Simulation summary

Within DFT-PBEsol, Si2CGe in No. 8 (+0.75% biaxial strain parallel to (001)) is found to have an electronic DOS in a window of about ±0.4 eV centered on the Fermi energy of 0.144 states/eV per atom, an E_strained − E_unstrained of 1.025 meV/atom and a mean in-plane stress (negative in compression) of 1.553 GPa.